Computed values

| formula | symmetry | functional | remark | result |
|---|---|---|---|---|
| TmCoIn₅ | P4/mmm | r²SCAN | - | percent expansion of the a axis for 1% volume expansion 0.34; axial strain ε_c (%) at a volume strain of 1% 0.32 |
| YTiGe | I4/mmm | r²SCAN | - | percent expansion of the a axis for 1% volume expansion 0.35; axial strain ε_c (%) at a volume strain of 1% 0.30 |
| CoAsO₄ | I4₁md | r2SCAN+U | - | percent expansion of the a axis for 1% volume expansion 0.40; axial strain ε_c (%) at a volume strain of 1% 0.20 |
| AlCrSe₃ | Pnma | r²SCAN | - | percent expansion of the a axis for 1% volume expansion 0.44; Δb/b (%) per 1% ΔV/V 0.22; axial strain ε_c (%) at a volume strain of 1% 0.34 |
| SbSiTe3 | R-3 | r2SCAN+rVV10 | - | percent expansion of the a axis for 1% volume expansion 0.15; axial strain ε_c (%) at a volume strain of 1% 0.70 |
| CdZnSe₂ | P4̄m2 | r2SCAN+rVV10 | - | percent expansion of the a axis for 1% volume expansion 0.36; axial strain ε_c (%) at a volume strain of 1% 0.28 |
| 1T-Ta2CS2 | P-3m1 | r2SCAN+rVV10 | - | percent expansion of the a axis for 1% volume expansion 0.12; axial strain ε_c (%) at a volume strain of 1% 0.75 |
| Ba₇Al₁₃ | P3̄m1 | r²SCAN | In frozen waves, with the same functional and other k-points, the mode nearest to the one at 6i cm⁻¹ lies at 21i, so that frequency is doubtful | percent expansion of the a axis for 1% volume expansion 0.32; axial strain ε_c (%) at a volume strain of 1% 0.36 |
| tetragonal BaNi₂As₂ | - | r²SCAN | - | percent expansion of the a axis for 1% volume expansion 0.28; axial strain ε_c (%) at a volume strain of 1% 0.45 |
| RhIn₃ | P4₂/mnm | r²SCAN | - | percent expansion of the a axis for 1% volume expansion 0.27; axial strain ε_c (%) at a volume strain of 1% 0.46 |
| Ca2SiB2O7 | P-421m | r²SCAN | - | percent expansion of the a axis for 1% volume expansion 0.29; axial strain ε_c (%) at a volume strain of 1% 0.42 |
| wurtzite AlSb | - | r2SCAN+rVV10 | - | percent expansion of the a axis for 1% volume expansion 0.34; axial strain ε_c (%) at a volume strain of 1% 0.32 |